LAK on r2SCAN geometries gives an In atom (neighbours O at 2.08, 2.15, 2.17, 2.22, 2.31 and 2.32 Å; nearest metal Zn at 3.23 Å; 2.85 Å from the defect) at interstitial H (charge +1; as a hydroxyl; nearest metals Zn at 2.6 Å, In at 2.7 Å, In at 2.8 Å, Ga at 3.2 Å and Ga at 3.2 Å) in InGaZnO4 (amorphous, low density, 5.53 g/cm³) (remark: such values missed their lab check, which had only other elements; a learned potential made the glass; includes a lasting rearrangement of the glass) a quadrupole coupling C_Q of ¹¹⁵In of -242 MHz and a field-gradient asymmetry η of 0.84.